Calculated properties

Crystal & Space group & Case & Functional & Remark & Result \\
\hline
Zr4MoIr3 & I4/mmm & - & r2SCAN & - & density of states within about 0.4 eV of the Fermi level 0.442 states/eV per atom \\
orthorhombic Ag2 Ra1 Se4 Si1 & I222, #23 & (001)-oriented surface, thickness t = 4.2 Å & r2SCAN & - & mean distance to the nearest neighbour 2.511 Å; distance between the film's outermost nuclei 2.818 Å; shortest distance between two atoms 2.314 Å \\
monoclinic K1 O3 Tc1 & P21/m, #11 & - & SevenNet-l3i5 (machine-learned potential) & without LO-TO splitting & highest zone-center phonon frequency 887 cm⁻¹ \\
hexagonal In3 Mg3 Ni1 Rh2 & P-62m, #189 & Mg_Rh× defect, cell size N_atoms = 27 & r2SCAN & - & density of states within about 0.4 eV of the Fermi level 0.437 states/eV per atom \\
orthorhombic Ir1 Ni5 Zn6 & Cmmm, #65 & (010)-oriented surface, thickness t = 6.1 Å & HSE06 & doubtful: it includes the strain energy of another functional's geometry & surface energy 1.7 J/m² \\
monoclinic Ga2 In1 Se2 Te1 & Cm, #8 & 2D sheet, thickness 1 layer & LDA & doubtful: it includes the strain energy of another functional's geometry & formation energy -0.4 eV per atom \\
NiCuAg5Zn & Pmmm & - & MACE-MPA-0 (machine-learned potential) & - & formation energy 0.1 eV per atom \\
tetragonal ordered Si0.5Ge0.5S2 & I41/a, #88 & - & r2SCAN+D3(BJ) & - & shear modulus (Hill average) 21.27 GPa; Young's modulus (Hill average) 53.16 GPa; energy of mixing from GeS2 and SiS2 in the P42/nmc structure -4.172 meV/atom \\
hexagonal Gd1 Pd1 Sb1 & P63mc, #186 & (10-10)-oriented surface, thickness t = 3.9 Å & r2SCAN & - & net magnetic moment 2.4 μB per atom \\
CaPb3Zr4O12 & P1 & - & HSE06 & - & calculated widest gap near the Fermi level 4.339 eV; calculated gap between filled and empty levels 4.339 eV \\
monoclinic Ba2 Br1 Cl1 N6 & Pm, #6 & - & LAK & - & onset of strong absorption (10 per μm) 5.035 eV; reflectance at 589 nm 10.46 %; refractive index at 589 nm 1.956; extinction coefficient at 589 nm 0.000; refractive index at 193 nm 1.452; extinction coefficient at 193 nm 1.330 \\
tetragonal Ge1 O4 Zr1 & I41/a, #88 & Ni_Ge defect, 1 out of 4 & HSE06 & doubtful: it includes the strain energy of another functional's geometry & substitution energy 5.1 eV \\